Calculated properties

rev-vdW-DF2 gives epitaxial Zn strained to the in-plane lattice of Cu(100) (remark: the same calculation in r2SCAN+rVV10 missed its lab check on wetting) a differential formation energy per atom of monolayer 1, unstrained bulk metal reference (wetting if negative) of -0.33 eV, an incremental formation energy per atom of layer 2 vs. unstrained bulk metal of 0.04 eV, an incremental formation energy per atom of layer 3 vs. unstrained bulk metal of 0.07 eV, a change in surface free energy from the first ML at 0 K, with the metal chemical potential set to the bulk metal of -0.80 J m⁻², an adsorption energy per atom of the first monolayer, free-atom reference (positive = exothermic) of 1.43 eV and a subsurface burial energy of the first monolayer, per atom (negative if burial is favored) of 0.21 eV.

rev-vdW-DF2 gives epitaxial Au strained to the in-plane lattice of Ir(100) (remark: the same calculation in r2SCAN+rVV10 missed its lab check on wetting) a differential formation energy per atom of monolayer 1, unstrained bulk metal reference (wetting if negative) of -0.51 eV, an incremental formation energy per atom of layer 2 vs. unstrained bulk metal of 0.00 eV, an incremental formation energy per atom of layer 3 vs. unstrained bulk metal of 0.04 eV, a change in surface free energy from the first ML at 0 K, with the metal chemical potential set to the bulk metal of -1.10 J m⁻², an adsorption energy per atom of the first monolayer, free-atom reference (positive = exothermic) of 3.88 eV and a subsurface burial energy of the first monolayer, per atom (negative if burial is favored) of 1.58 eV.

r2SCAN+rVV10 predicts that pseudomorphic Ru/fcc-Co(100) (remark: this method missed its lab check on wetting) has a differential formation energy per atom of monolayer 1, unstrained bulk metal reference (wetting if negative) of 0.66 eV, an incremental formation energy per atom of layer 2 vs. unstrained bulk metal of 0.62 eV, an incremental formation energy per atom of layer 3 vs. unstrained bulk metal of 0.45 eV, a change in surface free energy from the first ML at 0 K, with the metal chemical potential set to the bulk metal of 1.71 J m⁻², an adsorption energy per atom of the first monolayer, free-atom reference (positive = exothermic) of 6.01 eV and a subsurface burial energy of the first monolayer, per atom (negative if burial is favored) of 0.03 eV.

rev-vdW-DF2 predicts that epitaxial Ti strained to the in-plane lattice of W(100) (remark: the same calculation in r2SCAN+rVV10 missed its lab check on wetting) has a differential formation energy per atom of monolayer 1, unstrained bulk metal reference (wetting if negative) of -1.54 eV, an incremental formation energy per atom of layer 2 vs. unstrained bulk metal of -0.02 eV, an incremental formation energy per atom of layer 3 vs. unstrained bulk metal of 0.14 eV, a change in surface free energy from the first ML at 0 K, with the metal chemical potential set to the bulk metal of -2.45 J m⁻², an adsorption energy per atom of the first monolayer, free-atom reference (positive = exothermic) of 6.92 eV and a subsurface burial energy of the first monolayer, per atom (negative if burial is favored) of 1.42 eV.

rev-vdW-DF2 gives pseudomorphic Re on Ag(110) (remark: the same calculation in r2SCAN+rVV10 missed its lab check on wetting) a differential formation energy per atom of monolayer 1, unstrained bulk metal reference (wetting if negative) of 3.83 eV, an incremental formation energy per atom of layer 2 vs. unstrained bulk metal of -0.86 eV, an incremental formation energy per atom of layer 3 vs. unstrained bulk metal of 0.01 eV, a change in surface free energy from the first ML at 0 K, with the metal chemical potential set to the bulk metal of 5.14 J m⁻², an adsorption energy per atom of the first monolayer, free-atom reference (positive = exothermic) of 4.26 eV and a subsurface burial energy of the first monolayer, per atom (negative if burial is favored) of -0.91 eV.

rev-vdW-DF2 predicts that pseudomorphic Ag on Al(111) (remark: the same calculation in r2SCAN+rVV10 missed its lab check on wetting) has a differential formation energy per atom of monolayer 1, unstrained bulk metal reference (wetting if negative) of -0.04 eV, an incremental formation energy per atom of layer 2 vs. unstrained bulk metal of -0.01 eV, an incremental formation energy per atom of layer 3 vs. unstrained bulk metal of 0.02 eV, a change in surface free energy from the first ML at 0 K, with the metal chemical potential set to the bulk metal of -0.10 J m⁻², an adsorption energy per atom of the first monolayer, free-atom reference (positive = exothermic) of 2.81 eV and a subsurface burial energy of the first monolayer, per atom (negative if burial is favored) of -0.03 eV.

r2SCAN+rVV10 predicts that epitaxial Nb strained to the in-plane lattice of Pt(110) (remark: this method missed its lab check on wetting; the program warned about an electronic state; the slab's magnetism may be an artefact) has a differential formation energy per atom of monolayer 1, unstrained bulk metal reference (wetting if negative) of -1.10 eV, an incremental formation energy per atom of layer 2 vs. unstrained bulk metal of 0.34 eV, an incremental formation energy per atom of layer 3 vs. unstrained bulk metal of 0.08 eV, a change in surface free energy from the first ML at 0 K, with the metal chemical potential set to the bulk metal of -1.62 J m⁻², an adsorption energy per atom of the first monolayer, free-atom reference (positive = exothermic) of 7.86 eV and a subsurface burial energy of the first monolayer, per atom (negative if burial is favored) of -1.04 eV.

rev-vdW-DF2 gives epitaxial Mo strained to the in-plane lattice of Pd(100) (remark: the same calculation in r2SCAN+rVV10 missed its lab check on wetting) a differential formation energy per atom of monolayer 1, unstrained bulk metal reference (wetting if negative) of 0.75 eV, an incremental formation energy per atom of layer 2 vs. unstrained bulk metal of -0.06 eV, an incremental formation energy per atom of layer 3 vs. unstrained bulk metal of 0.48 eV, a change in surface free energy from the first ML at 0 K, with the metal chemical potential set to the bulk metal of 1.58 J m⁻², an adsorption energy per atom of the first monolayer, free-atom reference (positive = exothermic) of 6.01 eV and a subsurface burial energy of the first monolayer, per atom (negative if burial is favored) of -1.26 eV.

RPBE predicts that a coherent epitaxial Rh layer on clean ZrN(100) (remark: the same calculation in r2SCAN+rVV10 missed its lab check on wetting) has a differential formation energy per atom of monolayer 1, unstrained bulk metal reference (wetting if negative) of 0.75 eV, an incremental formation energy per atom of layer 2 vs. unstrained bulk metal of 0.46 eV, an incremental formation energy per atom of layer 3 vs. unstrained bulk metal of -0.26 eV, a change in surface free energy from the first ML at 0 K, with the metal chemical potential set to the bulk metal of 1.15 J m⁻² and an adsorption energy per atom of the first monolayer, free-atom reference (positive = exothermic) of 4.23 eV.

rev-vdW-DF2 predicts that pseudomorphic Ru on Rh(111) (remark: the same calculation in r2SCAN+rVV10 missed its lab check on wetting) has a differential formation energy per atom of monolayer 1, unstrained bulk metal reference (wetting if negative) of 0.32 eV, an incremental formation energy per atom of layer 2 vs. unstrained bulk metal of -0.10 eV, an incremental formation energy per atom of layer 3 vs. unstrained bulk metal of -0.04 eV, a change in surface free energy from the first ML at 0 K, with the metal chemical potential set to the bulk metal of 0.83 J m⁻², an adsorption energy per atom of the first monolayer, free-atom reference (positive = exothermic) of 6.84 eV and a subsurface burial energy of the first monolayer, per atom (negative if burial is favored) of -0.34 eV.

RPBE predicts that pseudomorphic Ru on Ta(100) (remark: the same calculation in r2SCAN+rVV10 missed its lab check on wetting) has a differential formation energy per atom of monolayer 1, unstrained bulk metal reference (wetting if negative) of -0.88 eV, an incremental formation energy per atom of layer 2 vs. unstrained bulk metal of 0.87 eV, an incremental formation energy per atom of layer 3 vs. unstrained bulk metal of 0.57 eV, a change in surface free energy from the first ML at 0 K, with the metal chemical potential set to the bulk metal of -1.27 J m⁻², an adsorption energy per atom of the first monolayer, free-atom reference (positive = exothermic) of 6.86 eV and a subsurface burial energy of the first monolayer, per atom (negative if burial is favored) of 0.51 eV.

rev-vdW-DF2 predicts that epitaxial Co strained to the in-plane lattice of Ag(110) (remark: the same calculation in r2SCAN+rVV10 missed its lab check on wetting) has a differential formation energy per atom of monolayer 1, unstrained bulk metal reference (wetting if negative) of 1.73 eV, a change in surface free energy from the first ML at 0 K, with the metal chemical potential set to the bulk metal of 2.32 J m⁻², an adsorption energy per atom of the first monolayer, free-atom reference (positive = exothermic) of 3.44 eV and a subsurface burial energy of the first monolayer, per atom (negative if burial is favored) of -0.22 eV.

GGA-PBEsol gives pseudomorphic Al on single-layer WS2 (remark: the same calculation in r2SCAN+rVV10 missed its lab check on wetting) a differential formation energy per atom of monolayer 1, unstrained bulk metal reference (wetting if negative) of 1.08 eV, an incremental formation energy per atom of layer 2 vs. unstrained bulk metal of 0.21 eV, an incremental formation energy per atom of layer 3 vs. unstrained bulk metal of 0.06 eV, a change in surface free energy from the first ML at 0 K, with the metal chemical potential set to the bulk metal of 2.02 J m⁻² and an adsorption energy per atom of the first monolayer, free-atom reference (positive = exothermic) of 2.73 eV.

GGA-PBEsol gives epitaxial Mg strained to the in-plane lattice of Nb(100) (remark: the same calculation in r2SCAN+rVV10 missed its lab check on wetting) a differential formation energy per atom of monolayer 1, unstrained bulk metal reference (wetting if negative) of -0.78 eV, an incremental formation energy per atom of layer 2 vs. unstrained bulk metal of 0.04 eV, an incremental formation energy per atom of layer 3 vs. unstrained bulk metal of 0.00 eV, a change in surface free energy from the first ML at 0 K, with the metal chemical potential set to the bulk metal of -1.16 J m⁻², an adsorption energy per atom of the first monolayer, free-atom reference (positive = exothermic) of 2.49 eV and a subsurface burial energy of the first monolayer, per atom (negative if burial is favored) of 2.34 eV.

rev-vdW-DF2 predicts that pseudomorphic Re on Au(100) (remark: the same calculation in r2SCAN+rVV10 missed its lab check on wetting) has a differential formation energy per atom of monolayer 1, unstrained bulk metal reference (wetting if negative) of 2.69 eV, an incremental formation energy per atom of layer 2 vs. unstrained bulk metal of -0.91 eV, an incremental formation energy per atom of layer 3 vs. unstrained bulk metal of 0.77 eV, a change in surface free energy from the first ML at 0 K, with the metal chemical potential set to the bulk metal of 5.04 J m⁻², an adsorption energy per atom of the first monolayer, free-atom reference (positive = exothermic) of 5.39 eV and a subsurface burial energy of the first monolayer, per atom (negative if burial is favored) of -1.18 eV.

RPBE predicts that a coherent epitaxial W layer on clean TiC(100) (remark: the same calculation in r2SCAN+rVV10 missed its lab check on wetting) has a differential formation energy per atom of monolayer 1, unstrained bulk metal reference (wetting if negative) of 1.57 eV, an incremental formation energy per atom of layer 2 vs. unstrained bulk metal of 0.13 eV, an incremental formation energy per atom of layer 3 vs. unstrained bulk metal of 0.34 eV, a change in surface free energy from the first ML at 0 K, with the metal chemical potential set to the bulk metal of 2.69 J m⁻² and an adsorption energy per atom of the first monolayer, free-atom reference (positive = exothermic) of 6.09 eV.

rev-vdW-DF2 predicts that epitaxial Ta strained to the in-plane lattice of Au(110) (remark: the same calculation in r2SCAN+rVV10 missed its lab check on wetting) has a differential formation energy per atom of monolayer 1, unstrained bulk metal reference (wetting if negative) of 1.35 eV, an incremental formation energy per atom of layer 2 vs. unstrained bulk metal of 0.05 eV, an incremental formation energy per atom of layer 3 vs. unstrained bulk metal of 0.04 eV, a change in surface free energy from the first ML at 0 K, with the metal chemical potential set to the bulk metal of 1.79 J m⁻², an adsorption energy per atom of the first monolayer, free-atom reference (positive = exothermic) of 6.91 eV and a subsurface burial energy of the first monolayer, per atom (negative if burial is favored) of -1.22 eV.

RPBE gives pseudomorphic W on Pt(110) (remark: the same calculation in r2SCAN+rVV10 missed its lab check on wetting; the program warned about an electronic state) a differential formation energy per atom of monolayer 1, unstrained bulk metal reference (wetting if negative) of 0.48 eV, an incremental formation energy per atom of layer 2 vs. unstrained bulk metal of 0.54 eV, an incremental formation energy per atom of layer 3 vs. unstrained bulk metal of 0.28 eV, a change in surface free energy from the first ML at 0 K, with the metal chemical potential set to the bulk metal of 0.68 J m⁻², an adsorption energy per atom of the first monolayer, free-atom reference (positive = exothermic) of 7.18 eV and a subsurface burial energy of the first monolayer, per atom (negative if burial is favored) of -1.19 eV.

r2SCAN+rVV10 predicts that pseudomorphic Pd on Al(111) (remark: this method missed its lab check on wetting; this method wrongly makes the bulk metal magnetic) has a differential formation energy per atom of monolayer 1, unstrained bulk metal reference (wetting if negative) of -0.71 eV, an incremental formation energy per atom of layer 2 vs. unstrained bulk metal of 0.11 eV, an incremental formation energy per atom of layer 3 vs. unstrained bulk metal of 0.10 eV and a change in surface free energy from the first ML at 0 K, with the metal chemical potential set to the bulk metal of -1.66 J m⁻².

GGA-PBEsol gives pseudomorphic Mg on bare TaC(100) (remark: the same calculation in r2SCAN+rVV10 missed its lab check on wetting) a differential formation energy per atom of monolayer 1, unstrained bulk metal reference (wetting if negative) of -0.27 eV, an incremental formation energy per atom of layer 2 vs. unstrained bulk metal of -0.02 eV, an incremental formation energy per atom of layer 3 vs. unstrained bulk metal of 0.03 eV, a change in surface free energy from the first ML at 0 K, with the metal chemical potential set to the bulk metal of -0.44 J m⁻² and an adsorption energy per atom of the first monolayer, free-atom reference (positive = exothermic) of 1.99 eV.

GGA-PBEsol predicts that epitaxial Pd strained to the in-plane lattice of Ir(111) (remark: the same calculation in r2SCAN+rVV10 missed its lab check on wetting) has a differential formation energy per atom of monolayer 1, unstrained bulk metal reference (wetting if negative) of -0.34 eV, an incremental formation energy per atom of layer 2 vs. unstrained bulk metal of -0.06 eV, an incremental formation energy per atom of layer 3 vs. unstrained bulk metal of 0.04 eV, a change in surface free energy from the first ML at 0 K, with the metal chemical potential set to the bulk metal of -0.85 J m⁻², an adsorption energy per atom of the first monolayer, free-atom reference (positive = exothermic) of 4.78 eV and a subsurface burial energy of the first monolayer, per atom (negative if burial is favored) of 0.57 eV.

RPBE gives epitaxial Cu strained to the in-plane lattice of Mo(100) (remark: the same calculation in r2SCAN+rVV10 missed its lab check on wetting) a differential formation energy per atom of monolayer 1, unstrained bulk metal reference (wetting if negative) of -0.34 eV, an incremental formation energy per atom of layer 2 vs. unstrained bulk metal of -0.15 eV, an incremental formation energy per atom of layer 3 vs. unstrained bulk metal of 0.15 eV, a change in surface free energy from the first ML at 0 K, with the metal chemical potential set to the bulk metal of -0.55 J m⁻², an adsorption energy per atom of the first monolayer, free-atom reference (positive = exothermic) of 3.38 eV and a subsurface burial energy of the first monolayer, per atom (negative if burial is favored) of 1.33 eV.

rev-vdW-DF2 gives epitaxial V strained to the in-plane lattice of Re(0001) (remark: the same calculation in r2SCAN+rVV10 missed its lab check on wetting) a differential formation energy per atom of monolayer 1, unstrained bulk metal reference (wetting if negative) of 0.06 eV, an incremental formation energy per atom of layer 2 vs. unstrained bulk metal of -0.07 eV, an incremental formation energy per atom of layer 3 vs. unstrained bulk metal of 0.10 eV, a change in surface free energy from the first ML at 0 K, with the metal chemical potential set to the bulk metal of 0.15 J m⁻² and a subsurface burial energy of the first monolayer, per atom (negative if burial is favored) of -0.12 eV.

GGA-PBEsol gives epitaxial Pd strained to the in-plane lattice of Cu(100) (remark: the same calculation in r2SCAN+rVV10 missed its lab check on wetting) a differential formation energy per atom of monolayer 1, unstrained bulk metal reference (wetting if negative) of -0.03 eV, an incremental formation energy per atom of layer 2 vs. unstrained bulk metal of 0.19 eV, an incremental formation energy per atom of layer 3 vs. unstrained bulk metal of 0.16 eV, a change in surface free energy from the first ML at 0 K, with the metal chemical potential set to the bulk metal of -0.07 J m⁻², an adsorption energy per atom of the first monolayer, free-atom reference (positive = exothermic) of 4.47 eV and a subsurface burial energy of the first monolayer, per atom (negative if burial is favored) of 0.02 eV.